Simulation summary

1. Ge3SiO8 in R-3, Ga substituting for Ge, 1 in 6: r²SCAN lattice parameter a 6.530 Å, c-axis length 8.224 Å, average bond length at the dopant site (6 nearest neighbors) 1.998 Å, relative change in mean atomic volume 1.127 %